crystal  space group  method  result  lab value
triclinic TiTaO3  P1, triclinic  r2SCAN+U  density 7.97 g/cm³; energy above competing phases 75 meV/atom  -
orthorhombic ZnWO3  Fddd, orthorhombic  r2SCAN+U  lead of parallel spins over the best other order -224 meV per magnetic atom  -
monoclinic YRuClO6  Pc, monoclinic  r2SCAN+rVV10  volume 14.6 Å³ per atom  -
Pr2IrPt3  P4332  r2SCAN meta-GGA  density 15.10 g/cm³; energy above competing phases 6 meV/atom; states at Fermi level 0.80 per eV per atom  -
tetragonal MgNiAl5  P4/mmm, tetragonal  r2SCAN meta-GGA  density 3.19 g/cm³; energy above competing phases 52 meV/atom; cohesive energy 3.66 eV/atom; states at Fermi level 0.38 per eV per atom  -
Be2AsN3  Cmc21  r2SCAN+rVV10  energy of formation -0.75 eV per atom  -
monoclinic RbBaNbO4  P2_1/c, monoclinic  r2SCAN meta-GGA  density 4.69 g/cm³; energy above competing phases -6 meV/atom; cohesive energy 5.80 eV/atom  -
orthorhombic bismuth niobate  C222_1, orthorhombic  r2SCAN meta-GGA  density 5.62 g/cm³; cohesive energy 5.51 eV/atom  BiNbO4 (phase not stated): density 7.297 g/cm³ (from XRD lattice parameters)